Computed values

reaction Rh(EtCp)(chd)* + H* → Rh(chd)* + EtCpH* on Rh(100), EtCpH: 1-ethylcyclopentadiene, chd: 1,3-cyclohexadiene by harmonic transition-state theory on r2SCAN+rVV10//rev-vdW-DF2 (remark: the same calculation in rev-vdW-DF2 missed its lab check on barriers; the path may rise further; only an estimate, as no saddle converged) => log10 k_fwd (s⁻¹ per site, unit coverages) at 200 °C 11.4, log10 k_fwd (s⁻¹ per site, unit coverages) at 300 °C 11.8, log10 k_fwd (s⁻¹ per site, unit coverages) at 400 °C 12.0, log10(k_rev/s⁻¹) at 300 °C, per site at unit coverages -5.9
the reaction Ru(EtCp)(dmpd)* → Ru(CH3C(CH2)CHC(CH2)CH2)(EtCp)* + H* on Ru(10-15) precovered with 11.8 H per nm², 1.69 nm² cell, dmpd: 2,4-dimethylpentadienyl by harmonic transition-state theory on rev-vdW-DF2 (remark: this method missed its lab check on clean surfaces' barriers; may be too fast, as any rise to the separated fragments isn't counted) => log10 kf(200 °C) in s⁻¹ 6.9, log10 kf(300 °C) in s⁻¹ 8.0, log10 kf(400 °C) in s⁻¹ 8.7, log10 of the reactive sticking coefficient at 300 °C, neglecting site blocking by the layer 0.0